Calculated properties

solution reaction H2O + Si(OH)3(Si(GeH3)(SiH3)2) → Si(OH)4 + SiH(GeH3)(SiH3)2 (solvent: water), undissociated molecules at 1 mol/L in pure water, no explicit solvent | PBE0-D3(BJ)/SMD//B3LYP-D4 (remark: checked against only a few measurements) | Gibbs energy of reaction at 25 °C -95.5 kJ/mol
Zn on Hf's site near the interface of amorphous HfO2 on amorphous InGaZn4O7, 2.5 Å into the amorphous HfO2 from interface 1, at a site bonded to 7 O | DFT-HSE06 (remark: one site in one model) | net spin moment (charge state 0) 0.00 μB | length of the Zn atom's shortest bond, to O (charge state 0) 1.878 Å | intrinsic atomic orbital (IAO) charge of the Zn atom (charge state 0) 1.50 e
monoclinic O2Zr, Ge dopant on a Zr site adjacent to a Ta dopant on a Zr site (GeZr–TaZr), charge +1, atom: O with 1 Ge at 1.93 Å, 1 Ta at 2.11 Å and 1 Zr at 2.22 Å, 1.9 Å from the defect | r2SCAN ΔSCF (remark: such values missed their lab check) | core-level O 1s binding-energy shift (relative to the same site in the perfect crystal) 0.58 eV | core-level O 1s binding-energy shift (relative to the mean over O's sites in the perfect crystal) 0.35 eV | initial-state part of the O 1s shift (relative to the same site in the perfect crystal) 0.65 eV | final-state (screening) part of the O 1s shift (relative to the same site in the perfect crystal) -0.07 eV
3C-CSi, Zn dopant on a Si site (ZnSi), net spin 1 μB at charge -1 and 0 μB at charge -2 | HISS (remark: this method missed its lab check) | transition level above valence band (-1/-2) 1.61 eV | transition level below conduction band (-1/-2) 1.14 eV
the aqueous cleavage of the Si-O bond of Si(OH)3-OSi(OSiH3)3 (a cluster model of SiO2) by HF2⁻, 3 further explicit waters, etchant at 1 mol/L, associative path | LC-ωPBE-D3(BJ)/SMD//B3LYP-D4 (remark: this method missed its lab check) | Gibbs energy of the reactant complex relative to the separated reactants (25 °C) 12.3 kJ/mol | Gibbs energy of the first transition state relative to the separated reactants (Si-F forms and H transfer, 25 °C) 59.3 kJ/mol | Gibbs energy of the first intermediate relative to the separated reactants (adduct, 25 °C) 30.8 kJ/mol | Gibbs energy of the second intermediate relative to the separated reactants (adduct, 25 °C) 37.5 kJ/mol | Gibbs energy of the third transition state relative to the separated reactants (Si-O breaks, 25 °C) 44.7 kJ/mol | Gibbs energy of the product complex relative to the separated reactants (25 °C) 13.3 kJ/mol
hexagonal InP (P6_3mc), mode I cleavage on (10-10), wurtzite structure, cut between atomic planes 2.41 Å apart, with In and P outermost on both sides | PBEsol on rescaled r2SCAN geometries (remark: not checked against measurements) | relaxed work of separation (both faces together, in the 1×1 cell) 1.204 J/m² | rigid work of separation (both faces together, unrelaxed) 1.943 J/m² | peak traction (in rigid separation, estimated at r2SCAN's peak opening) 13.5 GPa
(101)-oriented α-cristobalite SiO2 with a single-silanol surface concentration of 4.9 × 10¹⁴ cm⁻², C atom (bonded to H and 2 C; one of 3 alike) of intact adsorbed Sc(MeCp)3, coverage 0.61 per nm² | HSE06 ΔSCF on r2SCAN+rVV10 geometries (remark: not checked against measurements; partly dissociated, with a bond stretched by over 18%) | core-level C 1s binding-energy shift (relative to C bonded to H, 2 C and Sc in gaseous Sc(MeCp)3, a mean over 3 such atoms) -0.96 eV
Zr-site co-substituted BaZrO3 perovskite (1 In + 1 Nb, 8-f.u. cell), lowest arrangement found, stress-free, space group P-1, pseudocubic axes a ≤ b ≤ c, single domain at 0 K and fixed strain | DFT-PBEsol (remark: the same calculation in r2SCAN+rVV10 missed its lab check; its symmetry isn't settled) | mean static permittivity 71.9 | static permittivity along a 84.0 | static permittivity along b 50.9 | static permittivity along c 80.9